DFT results

TiTa2Ge2 (space group #127) (under +6.75% shear between [001] and [100]) was studied in r²SCAN, where its density of states within about 0.2 eV of the Fermi level equals 0.308 states/eV per atom, its energy relative to the unstrained cell equals 30.39 meV/atom and its shear stress equals 8.820 GPa.
Within OFR2, Pd3AuSn6 (space group #166) is found to have a density of states within about 0.2 eV of the Fermi level of 0.334 states/eV per atom.